Calculated properties

| Compound | Symmetry | Method | Remark | Formation energy per atom [eV/atom] |
|---|---|---|---|---|
| Ta3NbAs4Se4 | #6 | hybrid DFT (HSE06) | - | -0.52 |
| Hf2ZrAgN | #123 | DFT (PBEsol) | - | -0.82 |
| HfTiAu | #129 | vdW-DF3-opt2 | - | -0.41 |
| NbHfB2 | #38 | vdW-DF3-opt1 | - | -0.79 |
| SrLaPd4As4 | #65 | TM | doubtful: it includes the strain energy of another functional's geometry | -0.87 |
| Na2Ag2TiSe4 | #21 | r2SCAN+rVV10 | - | -0.88 |
| Zr2Ru | #164 | DFT (r2SCAN) | - | -0.32 |
| Sc2O | #129 | hybrid DFT (HSE06) | - | -1.96 |
| In2GaSb3 | #44 | PET-OMAD-S (machine-learned potential) | - | -0.08 |
| FeNiCu2 | #119 | MS-B86bl | - | 0.05 |
| Ga2Al3 | #166 | SevenNet-0 (machine-learned potential) | - | 0.01 |
| KIrS2 | R-3m | SCAN | doubtful: it includes the strain energy of another functional's geometry | -0.53 |